DFT results

At the HSE06 level, Hf-site W in monoclinic HfO2 (P21/c) (charge -1, spin 3/2, about C1 symmetry, nucleus: Hf with 7 O at 2.05 to 2.26 Å, 3.37 Å from the atom with the most spin) (remark: hardly checked against measurements for such a metal; the isotropic part lacks core polarization) shows a ¹⁷⁷Hf A-tensor eigenvalue of smallest magnitude of 4.84 MHz, an intermediate-magnitude principal value of the ¹⁷⁷Hf hyperfine tensor of 5.23 MHz and a ¹⁷⁷Hf A-tensor eigenvalue of largest magnitude of 5.30 MHz.